alpha-quartz GeO2, aluminum-hydrogen pair (Al_Ge–H_i); PBE0 (remark: the host may rearrange around Al_Ge–H_i(-2); at or just beyond a band edge in HSE06); (0/2−) thermodynamic transition level above the valence band edge 6.02 eV; (0/2−) thermodynamic transition level below the conduction band edge 0.28 eV
monoclinic GeP, oxygen on the phosphorus site (O_P), site 4i at 0.34 0 0.32; DD-RSH-CAM (remark: further charges may be stable); (1+/1−) thermodynamic transition level above the valence band edge 0.34 eV; (1+/1−) thermodynamic transition level below the conduction band edge 0.78 eV